At the rigid-ion Morse (force field) level, CrFe3O6 [R3, rhombohedral] shows a G_VRH of 113.4 GPa, a VRH-averaged elastic modulus E of 292.5 GPa, a C11 of 386.9 GPa, a C12 of 163.3 GPa, a C13 of 159.5 GPa and a C33 of 347.1 GPa.
According to PET-OMAD-S (machine-learned potential), Cd4HgS5 [P63mc, hexagonal] has a G_VRH of 15.93 GPa, a VRH-averaged elastic modulus E of 43.91 GPa and an E_rel (reference: P3m1 ordering, 20% unlike pairs) of -0.054 meV per atom.
At the PET-OMat-S (machine-learned potential) level, Ge5SiN8 [F-43m, cubic] shows a G_VRH of 171.8 GPa, a VRH-averaged elastic modulus E of 409.2 GPa, a C11 of 378.4 GPa, a C12 of 141.7 GPa, a C44 of 220.5 GPa and a ν (Hill average) of 0.191.
At the MACE-MPA-0 (machine-learned potential) level, GdAuSb2 [P4/nmm, tetragonal] shows a G_VRH of 31.44 GPa, a VRH-averaged elastic modulus E of 82.14 GPa, a C11 of 107.8 GPa, a C12 of 52.28 GPa, a C13 of 57.47 GPa and a C33 of 87.99 GPa.
According to rigid-ion Morse (force field), MgZnGe2O6 [R3, rhombohedral] has a G_VRH of 89.69 GPa, a VRH-averaged elastic modulus E of 232.4 GPa, a C11 of 383.4 GPa, a C12 of 147.9 GPa, a C13 of 88.80 GPa and a C33 of 309.1 GPa.
At the PET-MAD-S 1.6 (machine-learned potential) level, Ge5HfN8 [Pm, monoclinic] shows a G_VRH of 33.32 GPa and a VRH-averaged elastic modulus E of 93.67 GPa.
At the PET-MAD-S 1.6 (machine-learned potential) level, NbMo2N3 [P-6m2] shows a G_VRH of 180.9 GPa, a VRH-averaged elastic modulus E of 450.8 GPa, an energy difference ΔE with respect to the P-3m1 ordered configuration of 2.621 meV per atom, a ν (Hill average) of 0.246, a vL (polycrystal) of 7.813 km/s and an isotropic aggregate VS of 4.535 km/s.
At the DFT-PBE level, In2AlSb3 [I-4m2] (remark: doubtful) shows a G_VRH of 20.69 GPa, a VRH-averaged elastic modulus E of 52.82 GPa, a C11 of 69.80 GPa, a C12 of 20.41 GPa, a C13 of 28.97 GPa and a C33 of 58.28 GPa.